DFT results

Q: What does r2SCAN+rVV10 give for a 2-atom Ru cluster on W(110) (lowest flat-lying form)?
A: The shortest Ru-Ru distance within the cluster is 2.87 Å, the shortest distance to a surface W atom is 2.39 Å, the net Bader charge on the cluster is -1.14 e, the net Hirshfeld spin moment on the cluster is 0.6 μB and the adhesion energy against the free cluster frozen in this shape (positive if bound) is 11.56 eV.